Simulation summary

Ag6SeO6 [R-3], -2% biaxial strain in the (11-20) plane | r²SCAN | cell parameter along the c axis: 6.352 Å | crystallographic density Dx: 7.784 g cm⁻³ | average nearest-neighbor distance: 1.994 Å | minimum first-shell coordination distance d_min of O: 1.836 Å | first-shell O bond distance (max.): 1.838 Å | strain along the (11-20) plane normal: 2.530 %
Ge1 Ni2 Si1 [P4/nmm, No. 129], +3% biaxial strain in the (001) plane | GGA-PBEsol | cell parameter along the c axis: 9.341 Å | crystallographic density Dx: 7.219 g cm⁻³ | average nearest-neighbor distance: 2.286 Å | minimum first-shell coordination distance d_min of Ge: 2.342 Å | first-shell Ge bond distance (max.): 2.797 Å | strain along the (001) plane normal: -2.036 %
Rb3NbO4 [I-42m], +3% biaxial strain in the (100) plane | HSE06 | cell parameter along the c axis: 11.46 Å | crystallographic density Dx: 3.407 g cm⁻³ | average nearest-neighbor distance: 2.218 Å | minimum first-shell coordination distance d_min of Rb: 2.793 Å | first-shell Rb bond distance (max.): 2.898 Å | strain along the (100) plane normal: -3.560 %
Br1 Li1 O2 [P42/ncm, No. 138], +2.4% biaxial strain in the (001) plane | HSE06+D3 (remark: doubtful: two programs disagree under rev-vdW-DF2) | cell parameter along the c axis: 9.463 Å